Simulation summary

| crystal | space group | system | measured | method | result |
|---|---|---|---|---|---|
| C6H8N2Te2 | P21/c | at 4.5 GPa | - | HSE06+D3(BJ) | cell volume per atom 10 A^3/atom |
| Sr3MnO | Pm-3m | - | - | r²SCAN | mean density of states in a window of roughly ±0.2 eV centred on EF 0.728 states/eV per atom; maximum site-projected spin moment 4.487 Bohr magnetons |
| CoNiAl2 | P21/m | - | - | PBEsol | bulk modulus B 162 GPa |
| NiAg5In4 | C2/m | - | - | PET-OMat-S (machine-learned potential) | cell volume per atom 21 A^3/atom |
| niobium disulfide (NbS2) | P63/mmc | initial space group P63/mmc | - | r2SCAN+D3(BJ) | cell volume per atom 19 A^3/atom |
| SiCl4 | I-43m | at 1.5 GPa | - | PBEsol+D3(BJ) | reciprocal of the direction-averaged inverse hole effective mass 1.424 m0 |
| Li4UO5 | I4/m | +1.5% (001) biaxial strain | - | rev-vdW-DF2 | cell volume per atom 10 A^3/atom |
| Mg3Pd4Hg2 | P-3m1 | - | - | LAK | mean density of states in a window of roughly ±0.2 eV centred on EF 0.332 states/eV per atom |
| palladium silicide (Pd2Si) | P-62m | +2% (10-10) biaxial strain | unstrained Pd2Si (P-62m): band gap 0 eV (a metal, no gap) | mBEEF | calculated band gap 0.0 eV |
| TaNi3 | Pm-3m | on the lattice of TaRh3 | - | mBEEF | mean density of states in a window of roughly ±0.2 eV centred on EF 1.456 states/eV per atom; average electron speed at the Fermi level 1.242 10⁵ m/s; spin polarization near the Fermi level 72.25 %; maximum site-projected spin moment 0.268 Bohr magnetons |
| PdPt2Si4 | R-3m | -2.4% (0001) biaxial strain | - | PBEsol+DMFT | largest long-lived d-shell local moment in the paramagnetic state 0.014 Bohr magnetons; largest unscreened (instantaneous) d-shell local moment 0.771 Bohr magnetons; effective mass enhancement 1.005 |
| Cr7Te8 | C2/m | - | - | PBEsol | mean density of states in a window of roughly ±0.4 eV centred on EF 0.608 states/eV per atom; spin polarization near the Fermi level 32.38 %; maximum site-projected spin moment 3.284 Bohr magnetons |